Compound  Symmetry  Theory  Energy of mixing ΔE_mix (reference states: CdZn2O3 and CdMg2O3, both in space group Cm) [meV atom⁻¹]
ZnMg3Cd2O6  Cm  RPBE  -3.698